Computed values

ReNb3Se8 (space group Cm), 2D form, 1 monolayer by r²SCAN -> E_vac − E_CBM 5.33 eV
Sr2SbBr, (001)-oriented film, approx. thickness: 10 Å, orientation: {100} (parent cubic basis) by MS-B86bl -> E_vac − E_CBM 2.39 eV
BaGaAlTe4, (100) film, about 8 Å thick (on the ordered crystal's own axes) by TASK -> E_vac − E_CBM 3.12 eV
ScOI, Br substitutional on I (2-fold site) in a sheet, dopant: Br, 25% by TASK (remark: doubtful) -> E_vac − E_CBM 3.42 eV
HgPdTl2Cl6(010) (space group C2/m), 10.2 Å thick by HSE06 -> E_vac − E_CBM 4.28 eV
Cd6S2Se3Te(10-10) (space group P31m), 19.3 Å thick by TM -> E_vac − E_CBM 4.36 eV
GaIn4AsSb4(100) (space group I-4m2), 4.5 Å thick by vdW-DF-cx -> E_vac − E_CBM 3.81 eV
Al2SrTe4, (100)-oriented film, ca. 12 Å thick, in the ordered crystal's own setting by HSEsol -> E_vac − E_CBM 3.56 eV